Hg2Zn5S6Te [R3m], neutral S vacancy (site 5 of 6), 42-atom cell, from the pure elements by PET-OMat-S (machine-learned potential) -> defect formation energy 3.56 eV
CdZn5SSe5 [Cm], V(Zn)^0 center (site 4 of 5), 36-atom simulation cell, with respect to the elemental phases by SevenNet-0 (machine-learned potential) -> defect formation energy 2.37 eV